{"compound": "a single Mn adatom at a close-packed step of Cu(100)", "method": "transition-state theory on RPBE with r²SCAN+rVV10's prefactor", "remark": "the same calculation in r2SCAN+rVV10 missed its lab check on barriers; the prefactor is assumed, and may be tenfold off", "rate per path of descending the step by exchange (25 °C) [s⁻¹]": 120000, "rate per path of descending the step by exchange (100 °C) [s⁻¹]": 3.9e+06, "rate per path of descending the step by exchange (250 °C) [s⁻¹]": 2e+08, "rate per path of descending the step by exchange (400 °C) [s⁻¹]": 1.7e+09}
{"compound": "β-Ga2O3", "space_group": "C2/m", "system": "Ge on Ga's site next to interstitial H, charge 0, at a 4-fold site of Ga, C1 symmetry, local vibrational mode: the 3rd highest of 3, a bend or wag of H across its bonds to Ge and Ga", "method": "DFT-r2SCAN", "harmonic wavenumber [cm-1]": 1123}
{"compound": "gas-phase dissociative ionization e⁻ + AlMe(OAc) → Al(OAc) + CH3⁺ + 2 e⁻", "method": "r²SCAN-D4//ωB97X-D3(BJ)", "remark": "not checked against measurements", "thermochemical threshold energy at 0 K [eV]": 12.17}
{"compound": "a-Si3N4 with 4.3 NH2/nm² and 4.3 NH/nm²", "system": "C atom (in C7H6O; bonded to H and 2 C; one of 5 alike) of reacted benzaldehyde (inserted into a surface Si-N bond), surface coverage 0.86 nm⁻²", "method": "r²SCAN ΔSCF on r²SCAN+rVV10 geometries", "remark": "its lab check passed, but had no case like this; one small patch, and a learned potential made the glass; the surface is metastable, as it has a lower form; other products may be lower", "core-level C 1s binding energy (from the vacuum level of the adsorbate-free surface, calibrated to one measured line) [eV]": 289.56}
{"compound": "shorted thin-film capacitor of wurtzite-structured ZnO(0001) with Si-terminated CoSi2(111) as top and bottom electrodes", "system": "single-domain ferroelectric 8 cation planes thick, misfit taken up by straining fluorite-type CoSi2, abrupt interfaces", "method": "RPBE on r²SCAN+rVV10 geometries", "remark": "the same calculation in HSE06 missed its lab check; an electrode reconstructed; carriers spilled into the film in r2SCAN+rVV10, so barriers and fields reflect a pinned band edge, not the interface", "electron barrier (interface that the polarization points away from) [eV]": -1.12, "electron barrier (interface that the polarization points toward) [eV]": -0.27, "hole barrier (interface that the polarization points away from) [eV]": 2.03, "hole barrier (interface that the polarization points toward) [eV]": 1.18}
{"compound": "alpha-quartz SiO2", "space_group": "P3221", "system": "interstitial Pt, charge +1, spin 1/2, about C2 symmetry, nucleus: O with 2 Si at 1.67 Å and 1 Pt at 2.05 Å, 2.05 Å from the atom with the most spin, mean of 2 alike", "method": "r²SCAN on HSE06 geometries", "remark": "in a test radical the isotropic part was over 25% off the all-electron value", "isotropic ¹⁷O hyperfine coupling a [MHz]": -6.50, "axial ¹⁷O hyperfine coupling b (A∥ = a + 2b) [MHz]": -3.15}
{"compound": "hydroxylated m-HfO2(-111) slab with 2.3 singly coordinated and 2.3 bridge-bonded OH groups per nm² of surface", "system": "C atom (bonded to 2 H, C and I) of intact adsorbed EtI, surface coverage 0.76 nm⁻²", "method": "HSE06 ΔSCF on r²SCAN+rVV10 geometries", "remark": "not checked against measurements", "core-level C 1s binding-energy shift (relative to C bonded to 2 H, C and I in gaseous EtI) [eV]": -0.77}
{"compound": "bare TiN(100)", "system": "ordered monolayer of the thiol C2H6S (R-SH → RS* + ½ H2, R = ethyl), 3.74 molecules per nm², 1 per cell", "method": "r²SCAN+rVV10 on rev-vdW-DF2 geometries", "remark": "not checked against measurements", "reaction energy per molecule (from the uncoated surface and the gas, negative if favourable) [eV]": -1.39, "work function of the uncoated surface [eV]": 2.80}
{"compound": "SiH2Cl2 + AlI3 → SiHCl2I + AlHI2 ligand-exchange transition state in the gas phase", "system": "on the singlet surface", "method": "ωB97X-D3(BJ)", "Si-H distance (breaking bond) [Å]": 1.93, "Si-H Mayer bond order (breaking bond)": 0.29, "Al-I distance (breaking bond) [Å]": 2.65, "Al-I Mayer bond order (breaking bond)": 0.59, "Si-I distance (forming bond) [Å]": 2.52, "Si-I Mayer bond order (forming bond)": 0.92}
{"compound": "nickel disilicide", "space_group": "Fm-3m", "system": "nickel self-interstitial", "method": "DFT-PBEsol", "remark": "the same calculation in r2SCAN missed its lab check on diffusion in compounds", "migration barrier [eV]": 1.57}
{"compound": "substitutional Ti at a site 2.2 Å below the Nb(110) surface", "method": "r²SCAN+rVV10 on rescaled rev-vdW-DF2 geometries", "remark": "the same calculation in rev-vdW-DF2 missed its lab check on pure metals", "substitution energy (Ti taken from solid Ti, Nb returned to solid Nb) [eV]": 0.03, "segregation energy (from the like site 4.6 Å deep, negative if this site is favored) [eV]": -0.04}
{"compound": "F⁻ formation from gaseous TeOF3 by electron-induced ion-pair dissociation, leaving TeOF2⁺", "method": "ωB97M-V//ωB97X-D3(BJ)", "remark": "not checked against measurements", "thermochemical threshold energy at 0 K [eV]": 9.59}
{"compound": "wurtzite AlN with Ca on 4.17% of the cation sites and Hf on 4.17% of the cation sites", "system": "stress-free, one quasi-random Al44Ca2Hf2N48 cell, lowest unconstrained path found for polarization reversal in 48 formula units", "method": "DFT-r2SCAN", "remark": "not checked against measurements", "switching barrier [meV per formula unit]": 76.3}
{"compound": "the gas-phase ion-pair formation e⁻ + CuCl(C2H4) → Cu(C2H4)⁺ + Cl⁻ + e⁻", "method": "r²SCAN-D4//ωB97X-D3(BJ)", "remark": "not checked against measurements", "thermochemical threshold energy at 0 K [eV]": 7.86}
{"compound": "wet-etch step in which aqueous HF and H3O⁺ together break the Ge-O bond of the SiGe oxide model Ge(OH)3-OSi(OH)3", "system": "3 additional explicit water molecules, 1 M preassociated etchant, alternative associative pathway, not the lowest path found", "method": "r²SCAN-D4/SMD//B3LYP-D4", "remark": "this method missed its lab check", "Gibbs energy barrier at 25 °C (largest rise from the reactants or any minimum reached first) [kJ/mol]": 27.8}
{"compound": "Cu substituting for Al at the coincidence interface of Al3Sc(111) with N-terminated TiN(111)", "system": "substituting on the most compressed Al site, one solute atom per 0.87 nm², matched at 1:4 surface cells, rotated by 0°, TiN strained by -3.4% and -3.4%", "method": "DFT-r2SCAN", "remark": "not checked against measurements; an idealized interface, with no sites tried inside the TiN", "segregation energy from a substitutional site in bulk Al3Sc (negative if bound) [eV]": 0.84}
{"compound": "tetragonal (P42/nmc) Hf0.5Zr0.5O2 with uncompensated vacancies on 1.56% of the O sites", "system": "stress-free, one quasi-random Hf16Zr16O63 cell", "method": "r²SCAN+rVV10", "remark": "this method missed its lab check", "energy relative to the polar Pca21 phase [meV per formula unit]": 51.3}
{"compound": "the gas-phase silylation Ti(N(CH3)2)4 + Si2H6 → Ti(N(CH3)2)3(SiH3) + SiH3N(CH3)2", "method": "ωB97X-D3(BJ)", "Ti-Si distance (new bond in the first product) [Å]": 2.58, "Ti-Si Mayer bond order (new bond in the first product)": 0.87, "Hirshfeld charge on the Ti in the first product [e]": 0.40, "Si-N distance (new bond in the second product) [Å]": 1.72, "Si-N Mayer bond order (new bond in the second product)": 1.11, "Hirshfeld charge on the Si in the second product [e]": 0.34}
{"compound": "bixbyite indium sesquioxide", "space_group": "Ia-3", "system": "oxygen-site arsenic, ground-state structure at each charge state q", "method": "DFT-HSE06", "remark": "not checked against measurements", "relaxation volume (charge +1, Fermi level at the valence band top) [Å³]": 18.3, "relaxation volume (charge +1, Fermi level at the conduction band bottom) [Å³]": 24.3, "slope of the formation energy with tensile biaxial strain in the (001) plane (charge +1, Fermi level at the valence band top, minimum over orientations) [meV/%]": -305, "slope of the formation energy with tensile biaxial strain in the (001) plane (charge +1, Fermi level at the valence band top, maximum over orientations) [meV/%]": -15, "slope of the formation energy with tensile strain under uniaxial stress along [110] (charge +1, Fermi level at the valence band top, minimum over orientations) [meV/%]": -149, "slope of the formation energy with tensile strain under uniaxial stress along [110] (charge +1, Fermi level at the valence band top, maximum over orientations) [meV/%]": 31}
{"compound": "dissociation of adsorbed CH3NC(CH)O into adsorbed CH3NC(C)O and H on Ru(10-11)", "method": "harmonic transition-state theory on optB88-vdW//rev-vdW-DF2", "remark": "the same calculation in rev-vdW-DF2 missed its lab check on barriers", "log10 of the forward rate constant in s⁻¹ (200 °C)": 7.9, "log10 of the forward rate constant in s⁻¹ (300 °C)": 8.9, "log10 of the forward rate constant in s⁻¹ (400 °C)": 9.7, "log10 of the backward rate constant in s⁻¹ (300 °C, per site at unit coverages)": 5.4}
{"compound": "non-crystalline In–Ga–Zn oxide with [In]:[Ga]:[Zn] = 5:1:3", "system": "O atom (neighbours In at 2.13 Å (which has 6 O), In at 2.25 Å (5 O), In at 2.28 Å (6 O), In at 2.30 Å (6 O)), no defects, quench #2, broadening = 1 eV, energy calibrated to expt. ZnO peak", "method": "LAK with a full core hole on r²SCAN geometries", "remark": "such values missed their lab check; a learned potential made the glass", "onset of the O K-edge absorption (where the cross-section reaches 0.25 Mb) [eV]": 531.11, "centroid of the O K-edge absorption (over 528 to 548 eV) [eV]": 538.37, "peak energy of the O K-edge absorption (1st of 4 peaks) [eV]": 532.9, "peak energy of the O K-edge absorption (2nd of 4 peaks) [eV]": 537.1, "peak energy of the O K-edge absorption (3rd of 4 peaks) [eV]": 539.3, "peak energy of the O K-edge absorption (4th of 4 peaks) [eV]": 545.2}
{"compound": "gallium mononitride", "space_group": "P6_3mc", "system": "Mg replacing Ga at a mixed edge–screw threading dislocation with an a+c Burgers vector, b = 1/3⟨11-23⟩, line direction [0001], slip plane (1-100), lowest-energy core found, one defect every 10.4 Å along the line", "method": "HSE06 on r²SCAN geometries", "remark": "the same calculation in r2SCAN missed its lab check in Si; may not be converged with the cell's size; an atom probe ranks the edge and mixed cores the other way; the clean core glided as it trapped holes", "binding energy to the dislocation (positive if they attract, Fermi level 1 eV above the valence band) [eV]": 1.74, "binding energy to the dislocation (positive if they attract, Fermi level 2.79 eV above the valence band) [eV]": 0.97}
{"compound": "non-crystalline In–Ga–Zn oxide with [In]:[Ga]:[Zn] = 3:2:1", "system": "O atom (bonded to 3 In and 1 Ga; 3.35 Å from the defect) at interstitial H (charge -1; as a hydroxyl; nearest metals Zn at 2.5 Å, Ga at 2.5 Å, In at 2.7 Å, In at 2.8 Å and Ga at 3.0 Å)", "method": "DFT-r2SCAN", "remark": "such values missed their lab check; a learned potential made the glass; metals trap two of the electrons, and in HSE06 such forms are almost never as stable as charge +1", "quadrupole coupling C_Q of ¹⁷O [MHz]": -1.76, "field-gradient asymmetry η": 0.58}
{"compound": "Ti vacancy in a stack of amorphous HfO2 between TiN(001) electrodes with 5.2 more O per nm²", "system": "electrode termination layer at interface 1, bonded to 5 N and 1 O atoms, sheet density 8.6×10¹³/cm²", "method": "DFT-r2SCAN", "remark": "one site in one model; includes another atom's leaving its site; not checked against measurements", "formation energy at the electrode's Fermi level (against hcp Ti) [eV]": 4.42}
{"compound": "W(110) bearing 0.9 terrace F per nm²", "system": "etch step *W + *F → WF(g) (the W is an adatom, and takes F from the terrace), simulation cell with a 1.13 nm² cross-section parallel to the surface", "method": "r²SCAN+rVV10", "remark": "not checked against measurements; a higher saddle may lie on the way; a structure isn't fully relaxed; the saddle may be that of another motion", "reverse barrier (from the adsorbed products) [eV]": 0.31}
{"compound": "aluminum-doped 4H-SiC (P6_3mc) containing 3.0×10²¹ cm⁻³ of substitutional Al_Si (6.25% of that sublattice)", "system": "periodically repeated neutral dopants, h site coordinated by 4 C, r2SCAN lattice constants of the pristine host, site symmetry 3m, no SOC", "method": "HSE06 on r²SCAN geometries", "remark": "not checked against measurements", "calculated band gap of the undoped host [eV]": 3.137}
{"compound": "gas-phase dissociative ionization e⁻ + AcOMe → OAc⁺ (rearranged) + CH3 + 2 e⁻", "system": "parent molecule: methyl acetate", "method": "B2GP-PLYP-D3(BJ)//ωB97X-D3(BJ)", "remark": "this method's mean absolute error is over its lab check's limit", "thermochemical threshold energy at 0 K [eV]": 11.23}
{"compound": "RuSi", "space_group": "Pm-3m", "system": "interstitial O, under 1 bar each of H2O and H2, if no compound forms", "method": "PBEsol on rescaled r²SCAN geometries", "remark": "not checked against measurements", "log10 of the solubility in O atoms per host atom (100 °C)": -56.6, "log10 of the solubility in O atoms per host atom (400 °C)": -32.0, "log10 of the solubility in O atoms per host atom (800 °C)": -20.4}
{"compound": "tetragonal lead titanium oxide", "space_group": "P4mm", "system": "titanium-site cobalt, dopant-favourable growth limit, (Δμ_Co, Δμ_Ti) = (-1.77, -8.05) eV with respect to the elements", "method": "r²SCAN with HSE06 band edges", "remark": "not checked against measurements", "formation energy with Fermi level at valence band top (charge +1) [eV]": 1.41, "formation energy with Fermi level at valence band top (charge 0) [eV]": 1.41, "formation energy with Fermi level at valence band top (charge -1) [eV]": 1.77, "formation energy with Fermi level at valence band top (charge -2) [eV]": 3.43, "formation energy with Fermi level in mid gap [eV]": 0.25}
{"compound": "amorphous In-Ga-Zn oxide (In:Ga:Zn = 1:1:2)", "system": "Ga atom (bonded to 4 O; 3.29 Å from the defect) at an O vacancy holding one H (charge -1; as H on metal; the missing O was bonded to 1 Ga and 2 Zn; nearest metals Zn at 1.6 Å, Zn at 1.9 Å, Ga at 2.0 Å, Zn at 2.9 Å and Ga at 3.3 Å)", "method": "LAK on r²SCAN geometries", "remark": "such values missed their lab check; a learned potential made the glass; it may ionize in a larger cell; metals trap two of the electrons, and in HSE06 such forms are almost never as stable as charge +1", "quadrupole coupling C_Q of ⁷¹Ga [MHz]": 12.8}
{"compound": "[Al(H2O)6]3+ + C2H3O3- = [Al(C2H3O3)(H2O)4]2+ + 2 H2O (aqueous)", "system": "ligand, in any protonation state: glycolate", "method": "ωB97M-V/C-PCM//B3LYP-D4 with no outer waters", "remark": "the same calculation in ωB97M-V/SMD missed its lab check", "log10 of the binding constant at 25 °C": 17.2}
{"compound": "clean (111) surface of iridium", "system": "Al atom (bonded to O and 2 C, and to 2 Ir of the surface) of intact adsorbed AlMe2(OiPr), surface coverage 0.98 nm⁻²", "method": "r²SCAN on r²SCAN+rVV10 geometries", "remark": "partly dissociated, with a bond stretched by over 18%", "Bader charge of Al (ground state) [e]": 2.28, "Bader charge of Al (with the core hole, counting its charge) [e]": 1.97, "adsorbate's gain of Bader electrons with the core hole (which overstates the charge transfer)": 1.12}